Simulation summary

1. ZnInGaO4 (space group R3m), interstitial O, in the growth that favours it most: r2SCAN with HSE06 band edges E$_{form}$ at the VBM (q = +2) 2.68 eV, E$_{form}$ at the VBM (q = +1) 1.68 eV, E$_{form}$ at the VBM (q = 0) 2.91 eV, E$_{form}$ at the VBM (q = -2) 8.13 eV
2. SrMgP$_3$O$_2$N$_5$ (space group P2$_1$/c), substitutional Li impurity at the Mg site: r2SCAN with HSE06 band edges (remark: further charges may be stable) E$_{ZPL}$ (electron capture, initial charge 0) 4.63 eV, structural relaxation energy after a defect of charge 0 captures an electron 0.81 eV, mean phonon energy of the q → q − 1 electron-capture transition with q = 0 99 meV, lower limit of the Huang-Rhys parameter for electron capture at q = 0 8.2, classical CC-diagram barrier to nonradiative electron trapping by a defect of charge 0 4.51 eV, E$_{em}$ (radiative e⁻ capture, initial charge 0) 3.82 eV